Calculated properties

Q: What does r2SCAN ΔSCF on r2SCAN+rVV10 geometries give for a surface Zn atom (bonded to 3 O, and to S of the adsorbate; 1.2 Å below the adsorbate-free surface's top heavy atom) beside the adsorbed product of the step OH* + H2S → SH* + H2O on hydroxylated wz-ZnO(0001) (5.6 μ-OH nm⁻²) (0.92 nm⁻² coverage) (remark: its lab check passed, but had no case like this; the slab has an unscreened polarization field; the product may have lower forms)?
A: The final-state (screening) part of the Zn 2p3/2 shift (relative to the substrate's own line) is -0.16 eV.